{"compound": "Sr3ScIn12", "space_group": "P4/mmm", "system": "neutral Sc-on-Sr antisite (site 2 of 2), 32-atom cell, from the pure elements", "method": "r²SCAN", "energy of formation [eV]": 0.2}
{"compound": "copper manganese sulfide CuMn5S8", "space_group": "F-43m, no. 216", "system": "point defect V_S^{0} (next to 1 Cu and 3 Mn), 28-site supercell, all Δμ = 0 relative to the elemental phases", "method": "r²SCAN", "remark": "doubtful: it includes the strain energy of another functional's geometry", "energy of formation [eV]": 1.9}
{"compound": "In7GaP7As", "space_group": "Pm", "system": "neutral In vacancy (site 4 of 7), 32-atom cell, from the pure elements", "method": "HSE", "remark": "doubtful: it includes the strain energy of another functional's geometry", "energy of formation [eV]": 4.4}
{"compound": "intermetallic Ta3Au", "space_group": "P4/mmm, no. 123", "system": "point defect Ta_Au^{0}, 32-atom supercell, Ta-rich conditions", "method": "LAK", "remark": "doubtful: it includes the strain energy of another functional's geometry", "energy of formation [eV]": 0.0}
{"compound": "intermetallic Ba2Au3Zn4Sn", "space_group": "C222, no. 21", "system": "point defect Zn_Au^{0} (4-fold site), 30-site supercell, all Δμ = 0 relative to the elemental phases", "method": "r²SCAN", "energy of formation [eV]": 0.6}
{"compound": "Sn3Ge4Si5", "space_group": "Pm, no. 6", "system": "point defect V_Si^{0} (site 5 of 5), 24-site supercell, all Δμ = 0 relative to the elemental phases", "method": "r²SCAN", "energy of formation [eV]": 1.6}
{"compound": "intermetallic MnCu4Sn", "space_group": "Cm, no. 8", "system": "point defect V_Sn^{0}, 36-site supercell, all Δμ = 0 relative to the elemental phases", "method": "GGA-PBEsol", "energy of formation [eV]": 2.6}
{"compound": "InAlPSb", "space_group": "Cm, no. 8", "system": "point defect V_P^{0} (site 2 of 4), 32-site supercell, all Δμ = 0 relative to the elemental phases", "method": "DFT-LDA", "remark": "doubtful: it includes the strain energy of another functional's geometry", "energy of formation [eV]": 3.2}
{"compound": "Ga4Se3S", "space_group": "P-6m2, no. 187", "system": "point defect V_Se^{0} (site 1 of 3), 48-site supercell, all Δμ = 0 relative to the elemental phases", "method": "rVV10", "energy of formation [eV]": 2.5}
{"compound": "Cd3HgSe3Te", "space_group": "P3m1, no. 156", "system": "point defect Se_Te^{0}, 32-site supercell, all Δμ = 0 relative to the elemental phases", "method": "HSE", "remark": "doubtful: it includes the strain energy of another functional's geometry", "energy of formation [eV]": -0.2}
{"compound": "intermetallic WZn6", "space_group": "Fm-3m, no. 225", "system": "point defect V_W^{0}, 28-atom supercell, Zn-rich conditions", "method": "SCAN+rVV10", "remark": "doubtful: it includes the strain energy of another functional's geometry", "energy of formation [eV]": 2.8}
{"compound": "intermetallic Zr2NbPd", "space_group": "P4/mmm, no. 123", "system": "point defect Zr_Pd^{0}, 32-site supercell, all Δμ = 0 relative to the elemental phases", "method": "HSE", "remark": "doubtful: it includes the strain energy of another functional's geometry", "energy of formation [eV]": 2.5}
{"compound": "HfPt2S3Se3", "space_group": "P3m1, no. 156", "system": "point defect V_Se^{0} (site 1 of 3), 36-site supercell, all Δμ = 0 relative to the elemental phases", "method": "rev-vdW-DF2", "remark": "doubtful: it includes the strain energy of another functional's geometry", "energy of formation [eV]": 1.9}
{"compound": "intermetallic Au7Bi", "space_group": "Fm-3m, no. 225", "system": "point defect H_i^{0}, 32-atom supercell, Au-rich conditions", "method": "PET-OMAD-S (machine-learned potential)", "energy of formation [eV]": 0.5}
{"compound": "Ga8P3As3Sb2", "space_group": "Amm2", "system": "neutral Ga vacancy (next to 4 P), 32-atom cell, from the pure elements", "method": "HSE", "remark": "doubtful: it includes the strain energy of another functional's geometry", "energy of formation [eV]": 4.6}
{"compound": "intermetallic La2Au6Al", "space_group": "P-3m1, no. 164", "system": "point defect H_i^{0}, 27-site supercell, all Δμ = 0 relative to the elemental phases", "method": "GGA-PBEsol", "energy of formation [eV]": 1.0}